Computed values

At the PBE level, MgZnTe2 (P-4m2) shows a volume per atom of 32 Å³ per atom.

According to PBEsol, Zr2GeSiO8 (P3, #143) (-1.5% uniaxial strain along [11-20]) has a volume per atom of 24 Å³ per atom.

According to PBEsol, PdPtGeSi (P4mm, #99) has a volume per atom of 15 Å³ per atom.

At the PBE level, MgMn6Sn6 (P6/mmm, #191) shows a volume per atom of 18 Å³ per atom.

According to PET-OMat-S+D3(BJ) (machine-learned potential), Cd2PI (R3m, #160) (+0.75% biaxial strain in the (0001) plane) has a volume per atom of 32 Å³ per atom.

At the SevenNet-l3i5 (machine-learned potential) level, CeAlGe (I4_1md, #109) shows a volume per atom of 22 Å³ per atom.

At the PBE level, CoNiGeSi (Pmn21) (-2.4% biaxial strain in the (001) plane) shows a volume per atom of 12 Å³ per atom.

At the Stillinger-Weber (force field) level, Hg2Cd2SeSTe2 (Pmm2, #25) shows a volume per atom of 30 Å³ per atom.